DFT results

crystal; space group; case; theory; remark; ΔE_sub [eV]
TiAl3-type Pd3In; -; zirconium-on-indium substitution, sublattice concentration 1/8; MACE-MPA-0 (machine-learned potential); -; -1.3
ordered ZnS0.2Se0.8; I-4; iodine-on-selenium substitution, sublattice concentration 1/16; WC; doubtful: it includes the strain energy of another functional's geometry; 1.7